aqueous cleavage of the Si-O bond of Si(OH)3-OPO(OH)2 (a cluster model of phosphosilicate glass) by F⁻, extra explicit waters: 3, etchant: 1 M, mechanism: associative by PBE0-D3(BJ)/SMD//B3LYP-D4 (remark: this method missed its lab check) -> ΔG(separated reactants → reactant complex) at 25 °C -39.1 kJ/mol, activation free energy ΔG‡ from the isolated reactants to TS1 at 25 °C (H transfer with formation of the Si-F bond) -4.2 kJ/mol, G_rel of the intermediate (adduct, 25 °C, separated reactants as reference) -38.9 kJ/mol, ΔG‡(TS2) with respect to the separated reactants for Si–O bond scission at 25 °C -30.8 kJ/mol, G(product complex) − G(separated reactants) at 25 °C -53.2 kJ/mol
alpha-SnO, potassium interstitial defect, under the most favourable growth conditions for the dopant, Δμ_K = -1.5 eV relative to the elemental phase by r2SCAN+rVV10 with HSE06 band edges + a hydrogenic model with r2SCAN's band mass (remark: an unsure finite-size correction; a lower state may be missing; not converged with the cell's size; not checked against measurements) -> E_form at the VBM (q = 0) 4.07 eV
cleavage of hydrogen from surface-bound AlHCl2, with AlCl2 and H both staying adsorbed, on θ-CuAl2(001) terminated by aluminum by harmonic transition-state theory on RPBE//rev-vdW-DF2 -> log10 of the forward rate coefficient in s⁻¹ at 200 °C 8.8, log10 of the forward rate coefficient in s⁻¹ at 300 °C 9.6, log10 of the forward rate coefficient in s⁻¹ at 400 °C 10.2, log10 of the reverse rate constant in s⁻¹ at 300 °C, per site at unit coverages 10.2, log10 of the reaction probability per incident gas molecule at 300 °C 0.0
[Te(HPO4)(OH)5]⁻ in aqueous solution, octahedral, singlet, ligand bound by 1 phosphoryl O, protonated at phosphoryl O; ligand, in any protonation state: phosphate by ωB97M-V/SMD//B3LYP-D4 with no outer waters -> Wiberg bond order from Te to the ligand's phosphoryl O 0.53, lowest Wiberg index between tellurium and a hydroxo ligand 0.58, greatest Wiberg bond index from Te to a hydroxido ligand 0.67
gas-phase ion-pair dissociation e⁻ + ZrH2F2 → ZrH2F⁺ + F⁻ + e⁻ by CCSD(T)//ωB97X-D3(BJ) (remark: not checked against measurements) -> thermodynamic threshold (T = 0 K) 11.15 eV
amorphous Al2O3 with 7.2 OH per nm², reaction AlMe3 → AlMe2* + Me* (AlMe3 = trimethylaluminium) at a full inhibitor layer of aniline (bound by aniline + OH* → C6H6N* + H2O; 4.5 per nm²), 1.11 nm² cell, gas at 10 Pa by transition-state theory on HSE06-D3(BJ)//r2SCAN+rVV10 (remark: not checked against measurements; from a constrained structure, not a true saddle; in the adsorbed product the ligand only bridges to the surface; one patch of a glass that a learned potential made; the product can fall back, so it assumes a further step that takes 1 s; the slab has a lower form; with estimated vibrations) -> log10 of net reaction events per site per second at 150 °C, disregarding competing reactions -32.6, log10 of net reaction events per site per second at 250 °C, disregarding competing reactions -29.4, log10 of net reaction events per site per second at 350 °C, disregarding competing reactions -27.2
wurtzite BeO [P63mc], antimony-for-beryllium substitution, q = +1, defect density 1×10²⁰ cm⁻³, without phonon-carrier scattering, orientational average by PBEsol (partly with r2SCAN force constants) + T-matrix and Boltzmann transport (remark: the same calculation in r2SCAN missed its lab check on dopants that give free carriers; the defect's scattering is probably a little low) -> lattice thermal conductivity (LTC) at T = 200 K 120 W/(m·K), lattice thermal conductivity (LTC) at T = 400 K 103 W/(m·K), lattice thermal conductivity (LTC) at T = 600 K 80.6 W/(m·K)
the reaction CH3C(C)C(C)CH3* → 2 CH3CC* on Ru/Si-terminated CsCl-type RuSi(110) by harmonic transition-state theory on r2SCAN+rVV10//rev-vdW-DF2 (remark: the same calculation in rev-vdW-DF2 missed its lab check on barriers) -> log10 of the forward rate coefficient in s⁻¹ at 200 °C -6.2, log10 of the forward rate coefficient in s⁻¹ at 300 °C -2.6, log10 of the forward rate coefficient in s⁻¹ at 400 °C 0.0, log10 of the reverse rate constant in s⁻¹ at 300 °C, per site at unit coverages 3.3
O-deficient, Ca-doped monoclinic HfO2 (P21/c), 3.12% of cation sites holding Ca and 1.56% of O sites empty for charge neutrality, lattice-matched to the polar phase's (001) plane under -3% biaxial strain, own minimum-energy orientation, cation disorder from a single Hf31CaO63 SQS by HSE06 on r2SCAN+rVV10 geometries (remark: not checked against measurements) -> computed VBM–CBM gap (counting any defect levels) 5.4 eV
W [Im-3m], free-standing [111] NW (diameter 1.19 nm), 19-atom repeat unit by PBEsol on rescaled r2SCAN geometries (remark: this method missed its lab check on elements' work functions) -> work function 4.64 eV
LuNiP [P63/mmc], r2SCAN-relaxed structure by LAK -> Sharvin conductance per unit area through the (0001) plane 0.433 ×10¹⁵ S/m², Sharvin conductance per unit area through the (10-10) plane 0.454 ×10¹⁵ S/m², Sharvin conductance per unit area through the (11-20) plane 0.451 ×10¹⁵ S/m², Sharvin conductance per unit area through the (10-11) plane 0.455 ×10¹⁵ S/m²
gas-phase reaction ReI → Re + I by PBE0-D3(BJ) (remark: a ground state's spin is unsure) -> reactant Re-I distance to the leaving group 2.688 Å, total bond order to the leaving ligand (Wiberg-Mayer analysis) 0.81, reciprocal of the compliance constant of the bond that breaks 131 N/m, atoms-in-molecules (AIM) charge on the leaving ligand in the reactant -0.48 e, electronic dissociation energy to frozen fragments 248 kJ/mol